formula, space group, theory, remark, ε_∞ (isotropic average), long-wavelength index of refraction (isotropic average)
Cd2Hg2CaS5, No. 44, PBEsol, doubtful, 7.253, 2.693